Computed values

formula & space group & system & functional & substitution energy [eV] \\
\hline
BrCs₂HfI₅ & I4mm, #107 & Cl_Br, 1/4 substitution & r2SCAN & -0.41 \\